Simulation summary

methylated amorphous SiO2 (a model of SiOCH), with 2.8 Si-CH3 and 1.4 OH per nm², reaction OH* + aniline → NHPh* + H2O, 1.45 nm² cell, gas at 10 Pa / transition-state theory on r2SCAN+rVV10 (remark: this method missed its lab check on sticking probabilities; one patch of a glass that a learned potential made; the slab may have a lower form; with estimated vibrations) / Arrhenius activation energy referenced to the adsorbed state at 250 °C: 1.66 eV / log₁₀ of the Arrhenius prefactor for the surface reaction starting from the adsorbed state, in s⁻¹, at 250 °C: 11.8 / log10 k_fwd (k_fwd in s⁻¹, adsorbed reactant) at 250 °C: -4.2 / decadic logarithm of the reverse reaction rate constant, k in s⁻¹, at 250 °C: 3.2 / log10 of the probability of reaction per gas-surface collision at 250 °C: -13.9